With DFT-PBEsol, we obtain for Na3PaF8 (space group I4/mmm) (remark: doubtful) a harmonic average of the effective mass of holes over crystal directions of 3.063 m_e.
With DFT-PBE, we obtain for lanthanum yttrium tantalum oxide (LaYTa2O8) (space group P2) (+1.5% shear strain between [010] and [100]) a harmonic average of the effective mass of holes over crystal directions of 2.342 m_e, a strain energy of 0.537 meV atom⁻¹ and a shear stress of 0.854 GPa.